Calculated properties

We ran r²SCAN+rVV10 on fluorinated MgO(111) holding 13.1 bridging F and 4.4 adsorbed HF, both per nm² (simulation cell with a 0.92 nm² cross-section parallel to the surface) (remark: a rebuilt layer, which a real surface needn't reach; from a provisional projection) and found that its mean ICOHP of the intact back bonds to F, O before the modification (lifted surface Mg bonded to 1 F of the added atoms) is -1.32 eV and its mean ICOHP of the intact back bonds to F, O after the modification (lifted surface Mg bonded to 1 F of the added atoms) is -1.30 eV.